According to r2SCAN+U+rVV10, CH10Cl3MnNO2 (P21/c) has an electrons per atom (filled shells, C 2p) of 3.1, a band centre from the valence band top (filled shells, C 2p) of -5.11 eV, an electrons per atom (filled shells, O 2p) of 5.0, a band centre from the valence band top (filled shells, O 2p) of -5.10 eV, an electrons per atom (filled shells, Cl 3p) of 5.7 and a band centre from the valence band top (filled shells, Cl 3p) of -1.91 eV. According to r²SCAN, K2CrPN4 (I-4) has an electrons per atom (filled shells, N 2p) of 4.3 and a band centre from the Fermi level (filled shells, N 2p) of -4.14 eV. According to r2SCAN+rVV10, K4MnAs2S8 (P2/c) has an electrons per atom (filled shells, K 3p) of 6.0, a band centre from the valence band top (filled shells, K 3p) of -13.33 eV, an electrons per atom (filled shells, Mn 3d) of 5.3, a band centre from the valence band top (filled shells, Mn 3d) of -2.42 eV, an electrons per atom (filled shells, As 4s) of 1.4 and a band centre from the valence band top (filled shells, As 4s) of -13.28 eV. According to r²SCAN, HfCoAl3 intermetallic (Pnma) has an electrons per atom (filled shells, Hf 5d) of 3.1, a band centre from the Fermi level (filled shells, Hf 5d) of -2.08 eV, an electrons per atom (filled shells, Co 3d) of 8.1, a band centre from the Fermi level (filled shells, Co 3d) of -1.77 eV, an electrons per atom (filled shells, Al 3p) of 2.3 and a band centre from the Fermi level (filled shells, Al 3p) of -3.59 eV. At the r²SCAN level, ScFePd6 intermetallic (P4/mmm) shows an electrons per atom (filled shells, Sc 3d) of 1.7, a band centre from the Fermi level (filled shells, Sc 3d) of -2.61 eV, an electrons per atom (filled shells, Fe 3d) of 6.3, a band centre from the Fermi level (filled shells, Fe 3d) of -4.05 eV, an electrons per atom (filled shells, Pd 4d) of 9.3 and a band centre from the Fermi level (filled shells, Pd 4d) of -2.81 eV. At the r²SCAN level, AgPtSbS3 (P212121) shows an electrons per atom (filled shells, Ag 4d) of 9.8, a band centre from the valence band top (filled shells, Ag 4d) of -3.52 eV, an electrons per atom (filled shells, Pt 5d) of 8.7, a band centre from the valence band top (filled shells, Pt 5d) of -3.00 eV, an electrons per atom (filled shells, Sb 5s) of 1.8 and a band centre from the valence band top (filled shells, Sb 5s) of -8.68 eV. At the r2SCAN+rVV10 level, C9H8O4S (P-1) shows an electrons per atom (filled shells, C 2p) of 2.6, a band centre from the valence band top (filled shells, C 2p) of -5.45 eV, an electrons per atom (filled shells, H 1s) of 0.6, a band centre from the valence band top (filled shells, H 1s) of -6.50 eV, an electrons per atom (filled shells, O 2p) of 4.6 and a band centre from the valence band top (filled shells, O 2p) of -4.93 eV. At the r²SCAN level, the zirconium tungsten zinc carbide Zr2W4Zn3C3 (C2/c) shows an electrons per atom (filled shells, C 2p) of 3.2 and a band centre from the Fermi level (filled shells, C 2p) of -5.53 eV. At the r²SCAN level, Ni3Pd3Sn2 intermetallic (Pmmm) shows an electrons per atom (filled shells, Sn 5p) of 2.7 and a band centre from the Fermi level (filled shells, Sn 5p) of -4.32 eV. According to r²SCAN, LaPtSn3 intermetallic (Cmmm) has an electrons per atom (filled shells, Sn 5s) of 1.4, a band centre from the Fermi level (filled shells, Sn 5s) of -7.87 eV, an electrons per atom (filled shells, Sn 5p) of 2.6 and a band centre from the Fermi level (filled shells, Sn 5p) of -3.25 eV. At the r²SCAN level, MgTi2NiIr2Al2 (P-4m2) shows an electrons per atom (filled shells, Al 3p) of 2.7 and a band centre from the valence band top (filled shells, Al 3p) of -3.56 eV. At the r2SCAN+rVV10 level, (NH4)2MoO4 (C2/m) shows an electrons per atom (filled shells, O 2p) of 4.8 and a band centre from the valence band top (filled shells, O 2p) of -1.34 eV. According to r²SCAN, the holmium titanium germanide HoTiGe (P4/nmm) has an electrons per atom (filled shells, Ho 5d) of 2.1, a band centre from the Fermi level (filled shells, Ho 5d) of -1.92 eV, an electrons per atom (filled shells, Ti 3d) of 2.9, a band centre from the Fermi level (filled shells, Ti 3d) of -1.35 eV, an electrons per atom (filled shells, Ge 4s) of 1.3 and a band centre from the Fermi level (filled shells, Ge 4s) of -8.65 eV. According to r2SCAN+rVV10, NaYbP2S6 (P-1) has an electrons per atom (filled shells, Yb 5d) of 1.5, an electrons per atom (filled shells, Yb 4f) of 13.5, a band centre from the Fermi level (filled shells, Yb 4f) of -0.43 eV, an electrons per atom (filled shells, P 3p) of 2.9, an electrons per atom (filled shells, S 3p) of 4.5 and a band centre from the Fermi level (filled shells, S 3p) of -4.20 eV. At the r²SCAN level, Zr3NiAu2Al3 intermetallic (P-62m) shows an electrons per atom (filled shells, Zr 4d) of 3.1, a band centre from the Fermi level (filled shells, Zr 4d) of -2.25 eV, an electrons per atom (filled shells, Ni 3d) of 8.8, a band centre from the Fermi level (filled shells, Ni 3d) of -2.55 eV, an electrons per atom (filled shells, Au 5d) of 9.4 and a band centre from the Fermi level (filled shells, Au 5d) of -5.75 eV. At the r²SCAN level, TiMnCo2Pt2Al2 (P-4m2) shows an electrons per atom (filled shells, Ti 3d) of 2.9, a band centre from the Fermi level (filled shells, Ti 3d) of -2.91 eV, an electrons per atom (filled shells, Mn 3d) of 5.6, a band centre from the Fermi level (filled shells, Mn 3d) of -2.97 eV, an electrons per atom (filled shells, Co 3d) of 7.9 and a band centre from the Fermi level (filled shells, Co 3d) of -2.35 eV. At the r²SCAN level, YbPtAl (Pnma) shows an electrons per atom (filled shells, Al 3p) of 2.0 and a band centre from the Fermi level (filled shells, Al 3p) of -3.24 eV. At the r²SCAN level, the zinc molybdenum oxide ZnMo2O7 (P21) shows an electrons per atom (filled shells, Zn 3d) of 9.9, a band centre from the valence band top (filled shells, Zn 3d) of -4.11 eV, an electrons per atom (filled shells, Mo 4d) of 3.4, a band centre from the valence band top (filled shells, Mo 4d) of -3.69 eV, an electrons per atom (filled shells, O 2p) of 4.8 and a band centre from the valence band top (filled shells, O 2p) of -2.11 eV. At the r²SCAN level, the potassium thorium fluoride K2ThF6 (Immm) shows an electrons per atom (filled shells, K 3p) of 6.0, a band centre from the valence band top (filled shells, K 3p) of -8.86 eV, an electrons per atom (filled shells, Th 6d) of 1.1, a band centre from the valence band top (filled shells, Th 6d) of -2.02 eV, an electrons per atom (filled shells, Th 5f) of 0.6 and a band centre from the valence band top (filled shells, Th 5f) of -0.98 eV. According to r²SCAN, TaFeRuPt intermetallic (Pmmm) has an electrons per atom (filled shells, Pt 5d) of 8.9 and a band centre from the Fermi level (filled shells, Pt 5d) of -4.24 eV. According to r²SCAN, Fe2Pt intermetallic (C2/m) has an electrons per atom (filled shells, Fe 3d) of 6.6, a band centre from the Fermi level (filled shells, Fe 3d) of -3.05 eV, an electrons per atom (filled shells, Pt 5d) of 9.1 and a band centre from the Fermi level (filled shells, Pt 5d) of -3.90 eV. According to r²SCAN, NiPd3Cu12 intermetallic (P4/mmm) has an electrons per atom (filled shells, Ni 3d) of 9.0, a band centre from the Fermi level (filled shells, Ni 3d) of -1.21 eV, an electrons per atom (filled shells, Pd 4d) of 9.5, a band centre from the Fermi level (filled shells, Pd 4d) of -3.01 eV, an electrons per atom (filled shells, Cu 3d) of 9.8 and a band centre from the Fermi level (filled shells, Cu 3d) of -2.60 eV. At the r2SCAN+rVV10 level, Bi4GeS7 (P-3m1) shows an electrons per atom (filled shells, Bi 6s) of 2.0, a band centre from the valence band top (filled shells, Bi 6s) of -10.18 eV, an electrons per atom (filled shells, Bi 6p) of 2.2, an electrons per atom (filled shells, Ge 4s) of 1.9, a band centre from the valence band top (filled shells, Ge 4s) of -6.35 eV and an electrons per atom (filled shells, Ge 4p) of 1.8. At the r2SCAN+rVV10 level, C4H6Cl2N2OV (P-1) shows an electrons per atom (filled shells, V 3d) of 3.2, a band centre from the valence band top (filled shells, V 3d) of -3.12 eV, an electrons per atom (filled shells, C 2p) of 2.7, a band centre from the valence band top (filled shells, C 2p) of -6.12 eV, an electrons per atom (filled shells, O 2p) of 4.5 and a band centre from the valence band top (filled shells, O 2p) of -3.70 eV.